compound, space group, system, theory, "adsorption energy of whole H2O by a learned potential, which relaxed the structures [eV]"
RuNbO4, I41md, (100) surface, PET-MAD, -1.38